Q: What does PBEsol give for the band of the bend of OH bonded to Si (2 modes per cell) at the reacting site after the step O-MoCl4* + SiH4 → O-MoHCl3* + SiH3Cl (earlier: MoCl5 binds at O-H and loses Cl as HCl) on α-cristobalite SiO2(101) surface with 4.9 single silanol groups per nm² (1.6 nm² cell) (remark: such values missed their lab check in r2SCAN+rVV10; the product may have lower forms)?
A: The mean harmonic wavenumber weighted by IR intensity is 860 cm-1.